PBEsol predicts that ordered Mg<sub>0.5</sub>Cd<sub>0.25</sub>Hg<sub>0.25</sub>Te in #82 ((001) plane strained biaxially by +3%, remaining dimensions unchanged) has an electron effective mass of 0.09 m_e.